Relaxed structures from a DFT study of interstitial O near the interface of amorphous Al2O3 on amorphous In3GaZn2O8

They can include metastable forms and reference structures, such as a clean host or a free molecule. Learned potentials proposed many of the starting structures, and made any amorphous part.

A periodic cell (Al52Ga10In30O159Zn20, charge +2), relaxed in r2SCAN:
271
Lattice="11 0 0 0 11 0 0 0 26.1985" pbc="T T T"
O 0.369 10.119 0.195
In 8.296 3.492 0.31
O 7.536 9.443 0.256
In 2.536 3.749 0.591
O 5.577 7.103 0.612
Zn 6.899 0.196 0.822
Zn 3.571 0.365 0.761
Ga 5.738 5.215 1.046
O 9.266 5.163 0.986
In 3.502 7.438 1.093
In 9.405 9.152 1.102
O 5.967 3.167 1.156
O 1.356 7.763 1.188
O 3.855 5.199 1.411
In 0.115 6.059 1.418
Zn 0.052 2.484 1.569
O 9.186 2.263 1.71
O 3.287 9.693 1.717
O 3.301 2.063 1.899
Zn 1.349 9.745 1.938
O 1.042 4.01 2.277
O 9.423 7.502 2.412
O 5.846 0.105 2.46
O 0.858 0.831 2.538
O 8.845 10.57 2.566
Zn 8.46 5.726 2.662
In 5.32 2.126 2.806
O 6.535 5.602 2.762
O 3.995 7.263 3.158
Ga 2.336 1.565 3.431
Zn 4.104 5.178 3.39
Ga 10.331 0.152 3.48
Zn 8.87 2.769 3.515
In 4.321 9.5 3.521
O 0.568 6.538 3.628
O 0.217 9.473 3.598
O 7.166 1.995 3.932
O 9.441 4.539 4.015
Ga 10.18 7.756 4.104
In 7.276 10.72 4.141
O 3.576 0.423 4.249
O 4.694 3.535 4.239
Zn 2.334 7.139 4.228
In 0.638 4.459 4.321
O 6.154 8.953 4.258
In 6.389 6.896 4.527
O 10.045 1.541 4.614
O 2.644 5.314 4.82
O 1.773 2.591 4.857
O 8.52 7.149 5.015
O 2.97 8.741 5.154
Zn 1.19 9.489 5.299
In 6.357 2.891 5.634
O 8.847 10.19 5.562
O 6.843 4.998 5.692
O 10.84 8.133 5.886
Zn 4.33 0.535 6.012
O 6.389 0.553 5.998
In 8.948 5.064 6.038
In 3.207 3.849 6.082
O 5.183 6.957 6.274
Zn 1.206 1.544 6.432
O 0.086 4.826 6.355
In 9.129 1.064 6.458
O 4.566 2.383 6.649
O 8.196 2.994 6.779
In 8.854 8.445 6.799
O 1.36 10.636 6.784
Zn 0.395 6.594 7.032
In 3.879 8.303 7.043
Zn 5.848 5.483 7.302
O 10.701 1.673 7.59
O 2.125 2.857 7.638
O 9.361 6.5 7.644
O 4.32 10.35 7.594
O 1.781 7.814 7.827
O 7.163 8.843 7.961
In 6.413 10.85 8.014
O 4.185 4.726 8.094
Ga 0.919 9.524 8.145
O 8.329 0.622 8.409
In 3.97 2.594 8.701
O 10.166 9.275 8.786
In 7.79 2.819 8.865
In 0.382 3.061 8.9
O 6.856 4.864 8.933
O 5.932 1.771 8.988
Zn 8.673 5.656 9.23
O 4.343 8.069 9.166
O 9.536 3.919 9.648
Zn 2.352 7.578 9.741
In 6.537 8.165 9.795
O 1.763 9.754 9.788
In 3.879 10.16 9.771
O 3.225 1.145 10.022
In 4.871 5.243 10.028
In 9.306 0.117 10.146
O 1.802 3.68 10.291
Ga 10.172 8.135 10.301
O 5.991 10.169 10.265
O 8.53 7.264 10.387
O 10.808 1.501 10.467
O 0.562 6.979 10.494
Zn 1.446 0.51 10.66
O 4.596 3.325 10.778
O 8.004 1.784 10.892
Zn 6.018 1.898 10.989
O 3.232 6.332 10.999
O 6.057 6.58 11.12
In 1.397 5.321 11.516
O 9.921 9.553 11.549
Ga 2.962 2.766 11.562
In 9.514 2.959 11.732
O 3.63 9.442 11.932
Zn 7.885 6.47 12.113
O 2.068 1.328 12.34
In 4.512 7.454 12.313
Zn 5.479 10.34 12.299
O 10.844 4.356 12.528
O 8.09 4.561 12.522
O 5.336 1.205 12.647
O 2.686 4.153 12.79
O 6.148 8.651 12.804
O 10.011 1.519 13.346
Ga 9.932 8.923 13.324
O 5.984 4.25 13.406
O 8.631 7.608 13.508
O 5.291 5.347 13.6
In 2.407 9.349 13.605
Ga 0.843 1.372 13.673
O 0.593 8.171 13.751
O 3.329 7.36 14.006
Zn 3.272 5.245 14.161
Ga 6.066 1.482 14.27
Al 0.101 4.218 14.259
Al 7.796 4.232 14.251
O 7.601 2.478 14.52
O 1.245 10.816 14.538
In 7.111 8.661 14.612
O 0.912 2.786 14.815
O 1.234 5.459 14.752
O 9.399 9.928 14.823
O 6.46 10.693 14.793
O 9.499 4.554 14.96
Al 0.752 7.103 15.171
In 9.143 1.109 15.27
O 7.284 5.588 15.366
O 3.098 9.384 15.63
O 3.952 5.777 15.932
O 10.149 7.258 15.928
Al 3.639 7.667 15.948
O 5.6 7.668 15.902
O 5.24 1.611 15.968
Al 8.948 5.947 15.997
Al 5.726 5.837 16.332
Al 1.82 10.469 16.256
O 2.877 3.526 16.404
Al 9.71 8.985 16.352
Al 6.162 0.135 16.507
O 1.921 7.083 16.456
Al 1.211 2.623 16.616
O 8.008 8.511 16.615
Al 2.199 5.206 16.658
O 10.337 2.051 16.761
O 7.883 0.406 16.882
O 2.021 1.083 16.866
O 0.269 9.693 16.934
Al 4.434 2.897 16.956
O 5.693 4.173 17.142
O 0.516 4.297 17.139
O 5.457 9.822 17.401
Al 9.756 3.561 17.52
O 8.858 5.131 17.543
Al 6.474 8.239 17.498
O 7.997 2.883 17.898
O 6.59 6.388 17.935
O 3.921 7.755 17.899
Al 7.208 4.461 18.098
O 2.573 10.204 18.19
Al 7.924 1.24 18.438
O 4.168 2.002 18.44
O 2.474 5.309 18.424
Al 4.083 9.403 18.413
Al 2.504 1.089 18.711
Al 0.81 9.601 18.68
O 1.381 2.546 18.771
Al 2.68 6.962 18.904
O 6.431 0.581 19.149
Al 1.078 4.369 19.107
O 1.302 7.996 19.201
O 6.784 8.532 19.246
O 10.15 3.474 19.299
O 10.118 9.087 19.273
O 9.315 0.878 19.449
O 10.996 5.737 19.525
O 0.788 0.192 19.566
Al 10.872 1.834 19.583
Al 7.178 6.803 19.693
Al 5.03 1.534 19.949
O 7.452 4.761 19.864
Al 10.635 7.437 19.94
Al 9.385 5.044 20.041
O 8.885 6.821 20.062
O 4.509 9.368 20.175
Al 6.357 9.965 20.332
Al 9.457 10.326 20.303
O 3.333 0.855 20.393
O 3.415 6.783 20.509
O 5.876 2.838 20.925
O 1.84 4.274 20.867
O 5.899 6.399 20.873
O 7.948 10.185 21.104
O 0.438 1.889 21.299
Al 6.078 4.648 21.303
Al 4.788 7.758 21.299
O 5.546 0.366 21.4
Al 0.935 0.176 21.494
Al 3.766 10.476 21.515
Al 2.928 5.487 21.586
O 2.059 9.816 21.568
O 9.735 4.681 21.746
O 0.111 7.433 21.66
O 10.401 10.378 21.765
O 6.142 8.771 21.971
Al 1.388 3.083 22.091
O 4.337 4.566 22.177
Al 6.418 1.705 22.258
Al 1.688 8.15 22.406
Al 0.12 5.752 22.57
O 3.61 8.261 22.592
O 8.112 2.143 22.68
Al 7.55 9.49 22.68
O 7.134 4.774 22.811
O 1.898 6.306 22.753
Al 8.691 3.871 22.916
O 2.779 2.386 22.976
O 0.682 4.061 23.308
O 3.953 10.89 23.328
O 0.995 0.411 23.457
Al 4.124 3.406 23.508
O 8.985 8.843 23.494
Al 10.45 9.965 23.465
O 7.023 10.975 23.641
O 5.565 2.37 23.677
Al 2.631 0.869 23.898
O 0.746 8.787 23.884
O 10.119 5.933 24.013
O 5.001 6.386 24.068
Al 8.35 1.225 24.232
Al 6.547 5.705 24.229
Al 4.122 7.845 24.213
Al 5.373 10.73 24.383
Al 9.289 7.357 24.495
O 9.79 0.276 24.576
O 9.273 3.471 24.554
O 7.571 7.048 24.838
O 5.367 9.027 24.825
Al 10.965 4.085 24.904
O 3.996 3.388 25.284
Al 0.477 0.698 25.354
O 2.804 8.017 25.353
O 2.303 0.751 25.581
Al 5.662 2.573 25.597
O 6.57 4.544 25.566
O 7.429 1.737 25.657
Al 1.016 8.429 25.651
O 5.158 0.733 25.834
O 0.357 2.447 25.808
Al 6.55 8.151 25.824
O 10.25 7.827 25.887
O 1.043 5.027 25.973

A periodic cell (Al52Ga10In30O159Zn20, charge +2), relaxed in r2SCAN:
271
Lattice="11 0 0 0 11 0 0 0 26.1985" pbc="T T T"
O 0.367 10.118 0.212
In 8.285 3.509 0.333
O 7.539 9.458 0.264
In 2.542 3.751 0.609
O 5.571 7.12 0.617
Zn 6.902 0.205 0.84
Zn 3.579 0.362 0.78
O 9.252 5.176 1.009
Ga 5.735 5.234 1.053
In 3.498 7.448 1.1
In 9.405 9.155 1.104
O 5.977 3.183 1.161
O 1.354 7.766 1.189
O 3.854 5.209 1.415
In 0.097 6.079 1.417
Zn 0.047 2.482 1.589
O 9.182 2.268 1.722
O 3.283 9.688 1.727
O 3.295 2.062 1.919
Zn 1.348 9.743 1.957
O 1.047 4 2.287
O 9.403 7.517 2.425
O 5.828 0.105 2.47
O 0.851 0.839 2.547
O 8.829 10.57 2.573
Zn 8.445 5.737 2.685
In 5.322 2.133 2.802
O 6.519 5.613 2.775
O 3.957 7.267 3.172
Zn 4.09 5.181 3.4
Ga 10.324 0.151 3.471
Ga 2.323 1.576 3.458
Zn 8.853 2.752 3.533
In 4.287 9.484 3.549
O 0.542 6.543 3.624
O 0.21 9.477 3.613
O 7.155 1.979 3.948
O 9.414 4.526 4.018
Ga 10.155 7.759 4.123
O 4.689 3.536 4.226
Zn 2.3 7.146 4.246
In 7.247 10.7 4.151
O 3.503 0.38 4.267
In 0.618 4.465 4.309
O 6.124 8.928 4.269
O 10.041 1.521 4.625
In 6.37 6.877 4.56
O 2.627 5.317 4.818
O 1.758 2.598 4.895
O 8.499 7.129 5.031
O 2.925 8.736 5.198
Zn 1.159 9.512 5.332
In 6.306 2.875 5.634
O 8.787 10.163 5.595
O 6.811 4.993 5.728
O 10.808 8.135 5.899
Zn 4.272 0.489 6.019
O 6.3 0.506 5.973
In 3.14 3.903 6.147
In 8.926 5.024 6.051
O 0.074 4.844 6.317
O 5.123 6.918 6.293
In 9.136 1.041 6.461
Zn 1.149 1.619 6.49
O 4.476 2.37 6.589
O 8.144 2.954 6.753
In 8.817 8.409 6.838
O 1.197 10.683 6.82
Zn 0.353 6.585 7.033
In 3.843 8.276 7.088
Zn 5.819 5.478 7.347
O 10.632 1.866 7.581
O 4.255 10.315 7.617
O 2.074 2.889 7.727
O 9.332 6.449 7.665
O 1.741 7.791 7.83
O 7.105 8.731 8.014
In 6.394 10.745 7.967
O 4.15 4.705 8.109
Ga 0.884 9.495 8.161
O 8.319 0.552 8.358
In 3.989 2.51 8.634
In 7.754 2.76 8.845
O 10.125 9.207 8.756
O 5.925 1.674 8.878
O 6.799 4.792 8.931
In 0.358 3.031 9.102
Zn 8.608 5.595 9.241
O 4.246 8.043 9.235
O 9.437 3.852 9.687
Zn 2.272 7.516 9.742
O 1.739 9.659 9.812
In 6.498 8.177 9.935
In 3.873 10.119 9.863
O 3.112 1.098 9.962
In 9.267 0.067 10.114
In 4.817 5.119 10.111
O 5.985 10.222 10.21
Ga 10.095 8.075 10.278
O 10.803 1.392 10.434
O 1.831 3.746 10.432
O 8.46 7.203 10.4
O 0.482 6.913 10.47
O 4.612 3.131 10.644
Zn 1.368 0.358 10.706
O 7.943 1.642 10.848
Zn 5.969 1.514 10.886
O 3.094 6.317 11.031
O 5.951 6.513 11.125
Ga 2.985 2.556 11.377
O 9.854 9.523 11.484
In 1.27 5.372 11.72
In 9.227 2.906 11.844
O 3.681 9.5 11.989
Zn 7.838 6.369 12.132
O 2.07 1.265 12.329
In 4.425 7.411 12.347
O 10.846 3.987 12.383
O 7.916 4.497 12.548
O 4.2 4.886 12.554
O 5.282 1.185 12.66
O 6.182 8.528 12.71
O 3.139 4.013 12.828
Zn 5.476 10.3 12.762
O 10.016 1.415 13.322
Ga 9.914 8.95 13.265
O 8.674 7.571 13.45
Ga 0.821 1.416 13.635
O 0.627 8.364 13.653
In 2.453 9.482 13.665
O 0.985 5.642 13.901
O 3.345 7.543 14.046
Al 10.981 4.22 14.111
Ga 5.932 1.93 14.193
O 5.698 3.795 14.234
Al 7.552 4.187 14.254
O 7.721 2.381 14.444
Zn 3.918 4.39 14.634
In 7.135 8.523 14.581
O 1.302 10.945 14.612
O 1.022 2.916 14.688
O 6.37 10.503 14.655
O 9.421 9.901 14.8
O 9.447 4.52 14.912
Al 0.798 7.07 14.866
In 9.136 1.04 15.229
O 7.268 5.677 15.32
O 3.078 9.406 15.733
O 10.233 7.226 15.768
O 5.255 1.561 15.941
Al 8.978 5.955 15.894
Al 3.635 7.652 15.887
O 5.64 7.696 15.948
O 4.064 5.798 15.977
O 1.903 6.869 16.198
Al 6.15 0.052 16.306
O 3.05 3.541 16.287
Al 9.801 8.922 16.278
Al 1.832 10.526 16.312
Al 5.799 5.879 16.418
Al 1.219 2.643 16.475
O 10.4 2.09 16.638
O 8.112 8.44 16.606
Al 2.348 5.209 16.743
O 7.833 0.378 16.811
O 2.055 1.163 16.894
Al 4.576 2.85 16.995
O 0.664 4.311 17.022
O 0.288 9.706 16.953
O 5.762 4.176 17.215
Al 9.789 3.565 17.438
O 5.506 9.839 17.403
O 8.898 5.136 17.463
Al 6.573 8.287 17.498
O 8.057 2.864 17.848
O 3.835 7.764 17.867
O 6.647 6.415 17.97
Al 7.294 4.448 18.113
O 2.588 10.263 18.219
Al 7.914 1.21 18.373
Al 4.092 9.413 18.363
O 4.199 2.03 18.476
O 2.538 5.314 18.482
Al 2.527 1.136 18.743
Al 0.825 9.621 18.701
O 1.424 2.586 18.844
Al 2.715 6.976 18.98
Al 1.121 4.373 19.15
O 6.463 0.6 19.191
O 10.192 3.5 19.225
O 1.324 8 19.183
O 6.846 8.562 19.253
O 10.154 9.098 19.315
O 9.333 0.884 19.387
O 0.033 5.747 19.499
O 0.796 0.22 19.58
Al 10.886 1.857 19.581
Al 7.221 6.828 19.702
O 7.517 4.746 19.87
Al 10.665 7.445 19.943
Al 5.06 1.54 19.981
Al 9.43 5.045 20.038
O 8.926 6.818 20.073
O 4.533 9.37 20.151
Al 6.379 9.996 20.319
Al 9.471 10.358 20.299
O 3.35 0.875 20.419
O 3.443 6.793 20.565
O 1.846 4.32 20.922
O 5.934 6.403 20.868
O 5.903 2.846 20.954
O 7.965 10.227 21.11
O 0.426 1.916 21.312
Al 6.115 4.652 21.314
Al 4.829 7.774 21.314
O 5.556 0.368 21.42
Al 0.945 0.201 21.498
Al 3.78 10.472 21.517
O 2.061 9.831 21.567
O 9.793 4.658 21.732
Al 2.956 5.506 21.655
O 0.16 7.424 21.656
O 10.406 10.41 21.77
O 6.174 8.783 21.973
Al 1.387 3.097 22.113
O 4.367 4.573 22.205
Al 6.45 1.699 22.281
Al 1.706 8.172 22.422
Al 0.148 5.761 22.592
O 3.635 8.307 22.593
O 8.137 2.175 22.693
Al 7.566 9.529 22.681
O 7.169 4.802 22.82
O 1.927 6.332 22.817
Al 8.732 3.905 22.93
O 2.783 2.396 22.99
O 0.7 4.074 23.345
O 3.962 10.903 23.336
O 1.002 0.426 23.463
Al 4.139 3.4 23.519
O 8.993 8.872 23.499
Al 10.457 9.992 23.466
O 7.037 0.015 23.642
O 5.58 2.371 23.694
Al 2.64 0.873 23.906
O 0.748 8.807 23.89
O 10.068 5.944 23.973
O 5.018 6.425 24.052
Al 6.557 5.729 24.232
Al 4.132 7.879 24.218
Al 8.384 1.277 24.251
Al 5.386 10.76 24.389
Al 9.285 7.379 24.489
O 9.804 0.295 24.593
O 9.292 3.451 24.575
O 5.375 9.057 24.834
Al 10.988 4.035 24.938
O 7.573 7.072 24.851
O 4 3.39 25.296
Al 0.492 0.688 25.372
O 2.809 8.034 25.357
O 2.315 0.73 25.589
Al 5.668 2.579 25.608
O 6.569 4.568 25.571
O 7.436 1.753 25.674
Al 1.019 8.438 25.655
O 0.385 2.433 25.834
Al 6.549 8.17 25.832
O 5.166 0.746 25.853
O 10.254 7.823 25.887
O 1.03 5.022 25.993

A periodic cell (Al52Ga10In30O159Zn20, charge +2), relaxed in r2SCAN:
271
Lattice="11 0 0 0 11 0 0 0 26.1985" pbc="T T T"
O 0.351 10.144 0.195
In 8.302 3.51 0.293
O 7.509 9.461 0.252
In 2.52 3.762 0.585
O 5.572 7.115 0.606
Zn 6.867 0.205 0.838
Zn 3.548 0.401 0.753
Ga 5.727 5.229 1.04
O 9.248 5.198 0.971
In 3.493 7.452 1.064
In 9.373 9.167 1.101
O 5.96 3.184 1.162
O 1.344 7.788 1.19
O 3.844 5.21 1.406
In 0.089 6.092 1.396
Zn 0.016 2.528 1.565
O 9.153 2.287 1.726
O 3.261 9.719 1.691
O 3.287 2.076 1.928
Zn 1.325 9.774 1.936
O 1.026 4.039 2.274
O 9.369 7.543 2.439
O 5.806 0.134 2.486
O 0.834 0.862 2.524
Zn 8.441 5.746 2.642
O 8.794 10.582 2.573
In 5.31 2.163 2.817
O 6.515 5.616 2.77
O 3.96 7.288 3.133
Ga 10.292 0.203 3.431
Zn 4.088 5.209 3.386
Ga 2.306 1.577 3.454
Zn 8.798 2.794 3.523
In 4.305 9.531 3.481
O 0.5 6.56 3.621
O 0.177 9.516 3.615
O 7.123 1.982 4.015
O 9.393 4.561 4.012
Zn 2.264 7.163 4.121
Ga 10.145 7.802 4.127
O 6.133 8.934 4.19
In 7.239 10.714 4.179
O 3.463 0.374 4.3
O 4.674 3.569 4.252
In 0.605 4.473 4.304
In 6.407 6.911 4.537
O 10.02 1.571 4.591
O 2.626 5.369 4.818
O 1.746 2.615 4.879
O 8.521 7.196 5.077
O 2.892 8.742 5.089
Zn 1.15 9.586 5.303
O 8.79 10.216 5.624
In 6.275 2.912 5.677
O 6.801 5.04 5.704
O 10.856 8.184 5.932
O 6.215 0.416 6.008
In 8.918 5.079 6.039
Zn 4.235 0.467 6.075
In 3.162 3.907 6.103
O 0.056 4.853 6.317
In 9.164 1.126 6.446
O 5.336 7.129 6.402
Zn 1.239 1.593 6.504
O 4.461 2.343 6.621
O 8.141 3.018 6.759
O 1.495 10.648 6.841
In 3.777 8.263 6.905
In 8.86 8.473 6.875
Zn 0.365 6.604 7.003
Zn 5.9 5.566 7.362
O 10.721 1.666 7.639
O 2.084 2.96 7.69
O 9.37 6.505 7.682
O 4.298 10.115 7.766
O 1.874 7.774 7.891
O 4.184 4.789 8.008
In 6.412 10.782 8.02
Ga 1.027 9.535 8.191
O 8.299 0.671 8.326
O 7.406 8.925 8.309
In 3.956 2.666 8.685
O 10.278 9.249 8.815
O 5.888 1.765 8.891
In 7.739 2.817 8.866
In 0.37 3.058 9.021
O 6.829 4.878 8.987
Zn 8.666 5.613 9.235
O 9.465 3.855 9.645
Zn 2.076 7.441 9.827
O 1.866 9.645 9.864
In 3.919 10.281 9.926
In 9.318 0.088 9.996
O 3.129 1.199 9.964
In 4.844 5.306 10.005
O 5.111 7.423 10.029
Ga 10.149 8.105 10.338
In 6.876 8.44 10.291
O 5.98 10.388 10.27
O 1.748 3.734 10.418
O 10.803 1.422 10.464
O 8.553 7.124 10.535
O 0.411 6.863 10.634
Zn 1.426 0.466 10.707
O 4.594 3.338 10.683
O 7.965 1.649 10.829
Zn 5.969 1.655 10.89
O 3.065 6.321 11.022
Ga 2.978 2.752 11.526
O 9.764 9.555 11.491
In 9.395 2.749 11.799
In 1.399 5.277 11.882
O 6.307 5.621 11.87
O 3.731 9.662 12.009
In 4.363 7.604 12.124
O 2.107 1.278 12.34
Zn 8.472 6.202 12.287
O 6.299 8.52 12.447
O 10.706 4.123 12.467
O 8.034 4.391 12.619
O 5.346 1.26 12.662
Zn 5.569 10.359 12.743
O 2.854 4.022 12.865
O 5.522 5.774 12.896
O 10.067 1.354 13.332
Ga 9.956 9.069 13.302
O 8.783 7.614 13.507
Ga 0.886 1.441 13.668
O 0.644 8.405 13.678
In 2.475 9.527 13.675
O 3.447 7.615 13.947
O 0.91 5.676 14.015
Ga 5.926 2.038 14.183
Al 10.946 4.243 14.206
O 5.75 3.895 14.27
Zn 3.87 4.511 14.311
Al 7.621 4.182 14.367
O 7.729 2.383 14.511
In 7.069 8.354 14.495
O 6.326 10.323 14.605
O 1.31 10.947 14.625
O 0.908 2.895 14.768
O 9.432 9.942 14.842
Al 0.757 7.122 14.922
O 9.415 4.538 15.037
In 9.188 1.059 15.264
O 7.292 5.726 15.34
O 3.081 9.392 15.723
O 4.048 5.756 15.839
Al 3.652 7.639 15.826
O 5.244 1.531 15.871
O 10.24 7.256 15.858
O 5.61 7.662 15.907
Al 8.955 6.029 16.017
Al 6.138 0.001 16.221
O 1.944 6.9 16.172
O 2.998 3.521 16.287
Al 9.76 8.947 16.313
Al 1.83 10.508 16.32
Al 5.759 5.83 16.372
Al 1.231 2.652 16.552
O 8.083 8.36 16.568
O 10.388 2.064 16.727
Al 2.368 5.197 16.668
O 7.805 0.353 16.77
O 2.061 1.139 16.882
Al 4.525 2.831 16.93
O 0.618 4.339 17.026
O 0.276 9.713 16.951
O 5.733 4.15 17.176
Al 9.766 3.582 17.437
O 5.497 9.823 17.359
O 8.865 5.153 17.545
Al 6.536 8.257 17.468
O 8.024 2.86 17.821
O 3.857 7.746 17.836
O 6.589 6.392 17.95
Al 7.243 4.431 18.119
O 2.581 10.239 18.204
Al 7.888 1.196 18.334
Al 4.092 9.399 18.334
O 4.198 2.003 18.428
O 2.532 5.319 18.42
Al 2.521 1.125 18.716
Al 0.816 9.614 18.692
O 1.406 2.59 18.767
Al 2.707 6.973 18.933
Al 1.107 4.391 19.093
O 6.451 0.584 19.176
O 10.166 3.497 19.222
O 1.311 7.992 19.16
O 6.822 8.552 19.221
O 10.137 9.097 19.292
O 9.308 0.872 19.354
O 0.789 0.224 19.548
Al 10.864 1.853 19.528
O 0.018 5.748 19.493
Al 7.192 6.82 19.68
Al 5.046 1.532 19.945
O 7.474 4.737 19.87
Al 10.645 7.442 19.929
Al 9.408 5.048 20.01
O 8.898 6.817 20.042
O 4.518 9.371 20.127
Al 6.364 9.989 20.297
Al 9.449 10.356 20.278
O 3.336 0.879 20.393
O 3.429 6.793 20.524
O 5.87 2.844 20.928
O 1.849 4.311 20.867
O 5.912 6.406 20.855
O 7.948 10.211 21.094
O 0.42 1.924 21.263
Al 6.087 4.655 21.295
Al 4.805 7.776 21.282
O 5.535 0.364 21.405
Al 0.927 0.211 21.467
O 2.043 9.838 21.547
Al 3.763 10.475 21.497
Al 2.938 5.507 21.615
O 0.126 7.443 21.642
O 9.751 4.686 21.724
O 10.388 10.422 21.746
O 6.153 8.777 21.952
Al 1.377 3.106 22.07
O 4.348 4.58 22.188
Al 6.412 1.708 22.253
Al 1.681 8.171 22.395
Al 0.138 5.779 22.555
O 3.617 8.308 22.567
O 8.105 2.154 22.682
Al 7.55 9.508 22.662
O 7.138 4.789 22.804
O 1.918 6.337 22.777
Al 8.695 3.883 22.894
O 2.766 2.403 22.962
O 0.69 4.085 23.299
O 3.935 10.905 23.325
O 0.976 0.439 23.442
Al 10.449 10.001 23.444
Al 4.118 3.407 23.502
O 8.985 8.87 23.485
O 7.012 10.985 23.637
O 5.556 2.37 23.678
Al 2.613 0.885 23.881
O 0.735 8.816 23.877
O 10.137 5.965 24.001
O 5.004 6.421 24.059
Al 8.328 1.225 24.228
Al 6.543 5.72 24.219
Al 4.109 7.872 24.191
Al 5.357 10.752 24.377
O 9.27 3.518 24.543
Al 9.29 7.382 24.481
O 9.779 0.298 24.572
O 7.572 7.064 24.828
O 5.35 9.049 24.82
Al 10.959 4.13 24.887
Al 0.459 0.73 25.349
O 3.987 3.396 25.283
O 2.789 8.037 25.339
O 2.285 0.783 25.568
Al 5.659 2.589 25.596
O 6.555 4.557 25.561
Al 1.002 8.459 25.643
O 7.421 1.756 25.655
O 5.152 0.747 25.842
O 0.339 2.48 25.809
Al 6.536 8.163 25.805
O 10.238 7.845 25.891
O 1.038 5.054 25.972
